transition state of the gas-phase ligand exchange Sb(N(CH3)2)3 + Zn(C2H5)2 → Sb(N(CH3)2)2(C2H5) + Zn(N(CH3)2)(C2H5), on the singlet potential energy surface by ωB97X-D3(BJ) => imag. freq. (abs. value) 116 cm-1, r(N–Zn) for the extra bond linking the two reactants 2.11 Å, Mayer bond order (MBO) of the additional N–Zn bond linking the reactants 0.34, Hirshfeld group charge Q of the atoms originating from the first reactant -0.07 e